Relaxed structures from a DFT study of Se on Si's site at the perfect 60° dislocation in Si (Fd-3m)

They can include metastable forms and reference structures, such as a clean host or a free molecule. Learned potentials proposed many of the starting structures, and made any amorphous part.

The defect in the dipole's cell (SeSi575, charge +2, net moment 0.3 μB), relaxed in r2SCAN:
576
Lattice="18.2425 -18.9558 -1.0481 21.6862 18.9558 0.6063 0 0 15.3992" pbc="T T T"
Si 23.814 -0.401 -0.182
Si 25.954 0.444 -0.191
Si 17.622 -2.759 -0.064
Si 19.835 -16.192 0.012
Si 22.117 -15.399 0.024
Si 20.042 -6.72 0.048
Si 22.252 -5.925 0.047
Si 15.472 -3.596 0.003
Si 22.093 -3.56 -0.036
Si 24.3 -2.738 -0.015
Si 15.495 -15.42 0.065
Si 15.639 -13.072 0.136
Si 22.274 -13.031 0.072
Si 24.546 -12.272 0.112
Si 17.846 -12.244 0.088
Si 17.888 -9.886 0.106
Si 24.584 -9.878 0.109
Si 20.099 -9.083 0.081
Si 13.496 -6.833 0.144
Si 26.815 -6.66 0.122
Si 15.638 -5.948 0.083
Si 29.037 -3.329 0.13
Si 11.299 -3.176 0.141
Si 13.538 -9.15 0.173
Si 26.838 -9.085 0.168
Si 29.065 -5.78 0.194
Si 11.339 -9.883 0.342
Si 10.894 -0.928 0.33
Si 31.442 -2.623 0.408
Si 32.261 -0.336 0.407
Si 9.128 -6.141 0.48
Si 38.821 -0.411 0.519
Si 34.535 0.408 0.512
Si 6.914 -6.786 0.606
Si 9.146 -3.857 0.591
Si 34.961 2.744 0.728
Si 5.001 -2.746 0.758
Si 30.795 3.837 0.894
Si 33.025 6.768 0.878
Si 5.441 -0.41 0.97
Si 7.714 0.311 1.038
Si 1.166 0.419 0.978
Si 30.811 6.123 1.003
Si 29.048 0.907 1.147
Si 8.402 2.62 1.134
Si 28.597 9.864 1.141
Si 28.642 3.156 1.343
Si 10.842 3.288 1.342
Si 10.837 5.739 1.296
Si 26.438 6.816 1.339
Si 13.077 9.052 1.315
Si 26.398 9.135 1.31
Si 17.675 5.913 1.433
Si 24.295 5.937 1.398
Si 13.091 6.627 1.36
Si 19.887 6.709 1.433
Si 19.837 9.073 1.403
Si 15.333 9.858 1.365
Si 22.048 9.877 1.378
Si 22.098 12.237 1.398
Si 15.385 12.264 1.381
Si 17.667 13.025 1.404
Si 24.305 13.068 1.35
Si 24.469 15.42 1.423
Si 15.621 2.726 1.495
Si 22.307 2.749 1.544
Si 17.829 3.547 1.516
Si 24.459 3.584 1.478
Si 17.91 15.383 1.519
Si 20.175 16.194 1.495
Si 13.974 -0.454 1.673
Si 20.534 -0.411 1.726
Si 16.113 0.39 1.662
Si 22.711 0.406 1.735
Si 27.181 -0.292 1.754
Si 18.764 -15.394 1.946
Si 18.748 -3.566 1.878
Si 25.527 -3.502 1.941
Si 14.373 -2.804 1.921
Si 20.933 -2.759 1.868
Si 16.528 -16.229 1.971
Si 18.93 -13.034 2.003
Si 21.168 -12.236 1.997
Si 21.215 -9.869 2.006
Si 16.793 -9.095 2.036
Si 23.451 -9.081 2.023
Si 16.733 -6.742 2.01
Si 23.407 -6.702 1.985
Si 18.917 -5.926 1.965
Si 25.64 -5.886 2.025
Si 12.362 -3.907 2.046
Si 27.766 -2.608 2.006
Si 14.576 -12.258 2.068
Si 14.609 -9.922 2.096
Si 27.966 -9.926 2.111
Si 30.214 -6.63 2.138
Si 12.433 -6.189 2.12
Si 32.504 -5.891 2.25
Si 31.182 0.685 2.243
Si 10.236 -9.164 2.304
Si 32.657 -3.511 2.272
Si 10.228 -6.865 2.367
Si 35.002 -2.751 2.354
Si 35.516 -0.421 2.439
Si 8.13 -2.949 2.549
Si 37.785 0.389 2.458
Si 5.867 -5.966 2.554
Si 5.945 -3.64 2.655
Si 31.763 2.919 2.749
Si 33.962 3.616 2.667
Si 10.848 -0.895 2.775
Si 34.057 5.946 2.775
Si 2.206 -0.391 2.904
Si 4.49 0.409 2.94
Si 8.571 -0.667 2.959
Si 4.961 2.746 2.998
Si 29.716 6.824 2.976
Si 29.697 9.126 3.038
Si 7.304 3.466 3.061
Si 7.419 5.857 3.094
Si 27.55 6.045 3.245
Si 9.707 6.596 3.198
Si 11.955 9.894 3.222
Si 25.309 9.934 3.228
Si 12.149 2.625 3.322
Si 14.284 5.876 3.306
Si 16.517 6.694 3.342
Si 23.19 6.727 3.321
Si 16.479 9.077 3.307
Si 23.136 9.082 3.297
Si 18.719 9.862 3.324
Si 18.77 12.231 3.336
Si 25.346 12.26 3.263
Si 21.016 13.034 3.331
Si 25.557 2.796 3.42
Si 14.396 3.493 3.384
Si 21.175 3.559 3.449
Si 27.647 3.719 3.373
Si 21.005 5.917 3.365
Si 21.227 15.394 3.412
Si 23.462 16.226 3.382
Si 12.691 0.308 3.502
Si 18.991 2.75 3.463
Si 17.218 -0.421 3.629
Si 19.382 0.402 3.622
Si 23.921 -0.39 3.682
Si 26.089 0.488 3.684
Si 15.481 -3.6 3.848
Si 22.1 -3.554 3.813
Si 17.629 -2.765 3.792
Si 24.315 -2.738 3.837
Si 19.827 -16.193 3.862
Si 15.47 -15.429 3.902
Si 22.108 -15.393 3.872
Si 22.272 -13.027 3.921
Si 17.84 -12.25 3.936
Si 20.097 -9.084 3.929
Si 20.043 -6.719 3.895
Si 15.636 -5.955 3.939
Si 22.255 -5.922 3.896
Si 11.223 -2.996 3.853
Si 15.631 -13.075 3.973
Si 24.544 -12.267 3.959
Si 17.886 -9.889 3.954
Si 24.587 -9.875 3.956
Si 26.843 -9.078 4.015
Si 13.508 -6.873 4.049
Si 26.829 -6.654 3.969
Si 29.079 -5.766 4.031
Si 29.072 -3.317 3.976
Si 13.541 -9.183 4.053
Si 11.335 -9.908 4.198
Si 31.498 -2.637 4.176
Si 32.067 -0.306 4.199
Si 9.137 -6.097 4.318
Si 34.411 0.411 4.324
Si 6.924 -6.762 4.449
Si 9.14 -3.799 4.415
Si 38.815 -0.425 4.37
Si 5.029 -2.746 4.628
Si 34.928 2.735 4.56
Si 33.014 6.74 4.736
Si 1.142 0.422 4.819
Si 30.807 3.767 4.761
Si 5.545 -0.421 4.862
Si 30.803 6.068 4.86
Si 7.886 0.292 4.977
Si 8.437 2.628 4.995
Si 28.602 9.885 4.987
Si 26.427 6.854 5.134
Si 26.395 9.165 5.131
Si 10.858 3.298 5.201
Si 10.846 5.747 5.151
Si 24.296 5.943 5.242
Si 13.096 6.634 5.211
Si 13.085 9.058 5.166
Si 15.34 9.858 5.225
Si 22.047 9.878 5.229
Si 15.393 12.249 5.226
Si 22.097 12.24 5.249
Si 24.309 13.064 5.212
Si 15.61 2.726 5.343
Si 28.72 2.975 5.326
Si 24.449 3.588 5.332
Si 17.671 5.912 5.283
Si 19.885 6.708 5.285
Si 19.834 9.074 5.253
Si 17.665 13.018 5.264
Si 17.84 15.383 5.321
Si 24.49 15.418 5.293
Si 20.126 16.19 5.328
Si 22.3 2.754 5.387
Si 17.825 3.543 5.365
Si 13.842 -0.5 5.496
Si 16.009 0.378 5.497
Si 22.71 0.411 5.549
Si 20.546 -0.412 5.556
Si 18.752 -3.57 5.729
Si 20.934 -2.759 5.715
Si 27.243 -0.321 5.678
Si 16.51 -16.23 5.813
Si 18.752 -15.4 5.795
Si 21.165 -12.24 5.848
Si 23.408 -6.706 5.834
Si 18.924 -5.929 5.815
Si 12.289 -3.739 5.809
Si 25.531 -3.51 5.792
Si 14.376 -2.808 5.76
Si 18.925 -13.039 5.853
Si 14.593 -12.276 5.922
Si 21.212 -9.872 5.855
Si 16.797 -9.095 5.886
Si 23.451 -9.086 5.872
Si 16.74 -6.74 5.86
Si 12.385 -6.063 5.936
Si 25.641 -5.892 5.872
Si 27.778 -2.639 5.853
Si 14.626 -9.95 5.955
Si 27.97 -9.919 5.959
Si 30.222 -6.618 5.981
Si 10.239 -9.148 6.145
Si 32.51 -5.874 6.086
Si 32.641 -3.485 6.116
Si 10.22 -6.845 6.206
Si 34.987 -2.753 6.194
Si 35.469 -0.417 6.247
Si 31.37 0.646 6.218
Si 37.756 0.389 6.287
Si 5.883 -5.961 6.409
Si 8.196 -2.949 6.422
Si 29.092 0.873 6.406
Si 5.996 -3.631 6.518
Si 34.001 3.621 6.532
Si 31.816 2.927 6.632
Si 34.073 5.947 6.63
Si 2.177 -0.391 6.731
Si 4.445 0.418 6.747
Si 4.956 2.75 6.837
Si 29.712 6.834 6.816
Si 8.776 -0.724 6.915
Si 7.302 3.481 6.9
Si 7.418 5.867 6.938
Si 29.703 9.137 6.878
Si 9.707 6.604 7.045
Si 27.579 3.885 7.137
Si 27.504 6.168 7.062
Si 23.14 9.085 7.148
Si 11.957 9.904 7.069
Si 25.326 9.909 7.088
Si 25.362 12.246 7.118
Si 12.152 2.595 7.18
Si 14.393 3.484 7.237
Si 14.282 5.869 7.158
Si 21.012 5.918 7.215
Si 16.515 6.687 7.196
Si 23.198 6.731 7.171
Si 16.479 9.067 7.159
Si 18.716 9.858 7.177
Si 18.77 12.226 7.188
Si 21.009 13.029 7.182
Si 21.186 15.389 7.243
Si 23.425 16.227 7.218
Si 18.993 2.751 7.312
Si 25.561 2.793 7.257
Si 21.179 3.556 7.302
Si 17.217 -0.417 7.444
Si 12.754 0.282 7.425
Si 23.815 -0.401 7.516
Si 19.393 0.402 7.452
Si 25.955 0.443 7.504
Si 17.622 -2.759 7.635
Si 19.826 -16.197 7.709
Si 22.111 -15.401 7.721
Si 20.04 -6.722 7.746
Si 22.251 -5.926 7.744
Si 15.472 -3.596 7.703
Si 22.092 -3.561 7.66
Si 24.299 -2.739 7.676
Si 15.483 -15.43 7.765
Si 15.636 -13.08 7.834
Si 22.273 -13.032 7.77
Si 24.547 -12.271 7.81
Si 17.841 -12.249 7.787
Si 17.886 -9.89 7.805
Si 24.588 -9.877 7.806
Si 20.096 -9.086 7.779
Si 13.496 -6.833 7.843
Si 26.832 -6.653 7.817
Si 15.637 -5.949 7.783
Si 29.083 -3.31 7.832
Si 11.301 -3.176 7.841
Si 13.537 -9.151 7.872
Si 26.844 -9.077 7.864
Si 29.084 -5.761 7.878
Si 11.339 -9.885 8.042
Si 31.527 -2.631 8.044
Si 10.896 -0.928 8.03
Si 32.237 -0.331 8.138
Si 9.128 -6.142 8.18
Si 38.802 -0.42 8.212
Si 34.51 0.398 8.214
Si 6.914 -6.788 8.305
Si 9.148 -3.857 8.291
Si 34.951 2.733 8.427
Si 5.004 -2.745 8.455
Si 30.8 3.822 8.598
Si 33.024 6.765 8.578
Si 5.444 -0.409 8.667
Si 7.716 0.312 8.736
Si 1.152 0.416 8.672
Si 30.813 6.112 8.705
Si 8.404 2.621 8.832
Si 28.598 9.861 8.839
Si 29.044 0.901 8.853
Si 28.642 3.151 9.043
Si 10.843 3.29 9.04
Si 10.84 5.742 8.994
Si 26.439 6.815 9.037
Si 13.083 9.057 9.011
Si 26.398 9.133 9.009
Si 17.675 5.916 9.134
Si 24.295 5.936 9.097
Si 13.092 6.632 9.058
Si 19.886 6.712 9.133
Si 19.834 9.076 9.103
Si 15.338 9.86 9.072
Si 22.047 9.879 9.078
Si 22.094 12.239 9.098
Si 15.39 12.254 9.064
Si 17.662 13.023 9.113
Si 24.303 13.068 9.05
Si 24.472 15.419 9.117
Si 15.621 2.726 9.195
Si 22.307 2.749 9.243
Si 17.829 3.549 9.216
Si 24.459 3.583 9.175
Si 17.831 15.39 9.168
Si 20.121 16.193 9.179
Si 13.975 -0.454 9.373
Si 20.533 -0.411 9.424
Si 16.114 0.39 9.361
Si 22.71 0.406 9.432
Si 27.172 -0.293 9.453
Si 18.762 -15.395 9.645
Si 18.748 -3.567 9.576
Si 25.515 -3.505 9.632
Si 14.374 -2.804 9.622
Si 20.932 -2.759 9.564
Si 16.526 -16.231 9.671
Si 18.929 -13.035 9.702
Si 21.167 -12.237 9.695
Si 21.214 -9.87 9.704
Si 16.793 -9.096 9.734
Si 23.45 -9.083 9.719
Si 16.732 -6.743 9.709
Si 23.405 -6.704 9.68
Si 18.917 -5.927 9.663
Si 25.636 -5.889 9.713
Si 12.363 -3.908 9.746
Si 27.748 -2.612 9.674
Si 14.575 -12.261 9.766
Si 14.609 -9.924 9.794
Si 27.966 -9.926 9.807
Si 30.213 -6.63 9.825
Si 12.434 -6.189 9.82
Si 32.501 -5.891 9.931
Si 10.236 -9.165 10.004
Si 32.643 -3.51 9.976
Si 31.173 0.685 9.966
Si 10.229 -6.865 10.067
Si 34.99 -2.75 10.055
Si 35.513 -0.423 10.135
Si 8.131 -2.949 10.248
Si 37.782 0.388 10.156
Si 5.867 -5.966 10.251
Si 5.946 -3.639 10.352
Si 33.959 3.61 10.37
Si 10.849 -0.895 10.475
Si 31.757 2.916 10.471
Si 34.056 5.941 10.475
Si 2.205 -0.392 10.594
Si 4.49 0.409 10.634
Si 8.572 -0.667 10.658
Si 4.96 2.746 10.693
Si 29.717 6.822 10.675
Si 29.698 9.125 10.737
Si 7.304 3.466 10.758
Si 7.419 5.856 10.791
Si 27.55 6.044 10.944
Si 9.707 6.595 10.895
Si 11.954 9.894 10.916
Si 25.309 9.933 10.927
Si 12.149 2.625 11.021
Si 14.284 5.876 11.004
Si 16.517 6.693 11.047
Si 23.19 6.727 11.02
Si 16.479 9.076 11.008
Si 23.136 9.082 10.995
Si 18.718 9.864 11.029
Si 18.768 12.234 11.039
Si 25.346 12.26 10.961
Si 21.013 13.034 11.034
Si 25.556 2.798 11.119
Si 14.396 3.493 11.083
Si 21.175 3.558 11.148
Si 27.647 3.719 11.071
Si 21.006 5.917 11.064
Si 21.215 15.396 11.081
Si 23.455 16.226 11.068
Si 12.692 0.308 11.201
Si 18.991 2.749 11.162
Si 17.218 -0.422 11.329
Si 19.382 0.402 11.322
Si 23.916 -0.39 11.38
Si 26.082 0.489 11.38
Si 15.482 -3.6 11.548
Si 22.096 -3.554 11.511
Si 17.63 -2.765 11.491
Si 24.309 -2.738 11.531
Si 19.834 -16.189 11.558
Si 15.476 -15.423 11.604
Si 22.113 -15.392 11.568
Si 22.273 -13.026 11.618
Si 17.843 -12.246 11.635
Si 20.098 -9.083 11.627
Si 20.043 -6.718 11.593
Si 15.637 -5.955 11.638
Si 22.255 -5.921 11.592
Si 11.222 -2.995 11.553
Si 15.632 -13.07 11.672
Si 24.544 -12.269 11.656
Si 17.886 -9.887 11.653
Si 24.582 -9.877 11.653
Si 26.836 -9.086 11.711
Si 13.509 -6.873 11.748
Si 26.809 -6.663 11.662
Si 29.055 -5.783 11.712
Si 28.997 -3.334 11.659
Si 13.542 -9.183 11.752
Si 31.375 -2.618 11.786
Si 11.336 -9.907 11.897
Si 32.079 -0.31 11.928
Si 9.137 -6.096 12.017
Si 34.432 0.407 12.033
Si 6.924 -6.76 12.147
Si 9.139 -3.798 12.115
Si 38.83 -0.417 12.064
Si 5.024 -2.747 12.323
Si 34.933 2.738 12.262
Si 33.015 6.74 12.435
Si 1.153 0.424 12.513
Si 30.801 3.777 12.47
Si 5.542 -0.422 12.558
Si 30.802 6.077 12.564
Si 7.884 0.29 12.675
Si 8.435 2.626 12.693
Si 28.601 9.887 12.684
Si 10.843 5.744 12.849
Si 26.426 6.855 12.833
Si 26.394 9.166 12.83
Si 10.857 3.296 12.899
Si 24.295 5.943 12.942
Si 13.094 6.629 12.909
Si 13.077 9.053 12.861
Si 15.334 9.853 12.93
Si 22.049 9.877 12.928
Si 22.1 12.239 12.947
Si 15.387 12.255 12.904
Si 24.311 13.064 12.91
Si 15.61 2.726 13.042
Si 28.716 2.981 13.028
Si 24.448 3.588 13.031
Si 17.672 5.909 12.984
Si 19.886 6.706 12.985
Si 19.836 9.072 12.952
Si 17.665 13.024 12.976
Si 17.884 15.385 12.99
Si 24.483 15.419 12.983
Si 20.158 16.193 13.018
Si 22.299 2.754 13.087
Si 17.826 3.541 13.066
Si 13.842 -0.5 13.196
Si 16.009 0.378 13.197
Si 22.709 0.411 13.25
Si 20.545 -0.412 13.256
Si 18.753 -3.57 13.43
Si 20.936 -2.759 13.416
Si 27.232 -0.314 13.375
Si 16.557 -16.176 13.515
Si 18.786 -15.37 13.494
Si 21.176 -12.228 13.547
Si 23.404 -6.705 13.533
Si 18.925 -5.928 13.515
Si 12.289 -3.739 13.509
Si 25.513 -3.513 13.492
Si 14.376 -2.808 13.459
Si 18.94 -13.018 13.552
Si 14.594 -12.273 13.622
Si 21.217 -9.864 13.555
Si 16.799 -9.094 13.585
Si 23.453 -9.082 13.571
Si 16.742 -6.739 13.56
Si 12.385 -6.063 13.636
Si 25.636 -5.894 13.572
Si 27.75 -2.635 13.551
Si 14.627 -9.948 13.655
Si 27.946 -9.942 13.658
Si 30.135 -6.674 13.677
Si 10.239 -9.146 13.844
Si 32.417 -6.042 13.779
Se 32.474 -3.583 13.778
Si 10.22 -6.844 13.906
Si 35.394 -2.596 13.922
Si 31.359 0.656 13.92
Si 35.588 -0.304 13.953
Si 37.841 0.465 13.989
Si 5.884 -5.96 14.108
Si 8.192 -2.949 14.121
Si 29.082 0.877 14.104
Si 5.989 -3.63 14.216
Si 34.004 3.623 14.232
Si 31.817 2.936 14.336
Si 34.074 5.949 14.33
Si 2.179 -0.391 14.429
Si 4.446 0.417 14.446
Si 4.955 2.748 14.536
Si 29.708 6.844 14.515
Si 8.773 -0.724 14.615
Si 7.299 3.475 14.6
Si 7.41 5.859 14.637
Si 29.701 9.144 14.578
Si 9.697 6.588 14.745
Si 27.575 3.888 14.838
Si 27.502 6.171 14.761
Si 23.142 9.084 14.847
Si 11.932 9.86 14.768
Si 25.327 9.91 14.787
Si 25.364 12.247 14.817
Si 12.151 2.594 14.88
Si 14.392 3.483 14.937
Si 14.28 5.868 14.857
Si 21.013 5.916 14.915
Si 16.514 6.685 14.895
Si 23.199 6.73 14.871
Si 16.48 9.066 14.857
Si 18.718 9.854 14.876
Si 18.776 12.222 14.887
Si 21.015 13.027 14.881
Si 21.2 15.385 14.941
Si 23.434 16.227 14.916
Si 18.994 2.749 15.012
Si 25.559 2.794 14.958
Si 21.179 3.555 15.002
Si 17.217 -0.417 15.144
Si 12.753 0.281 15.124
Si 19.394 0.401 15.153
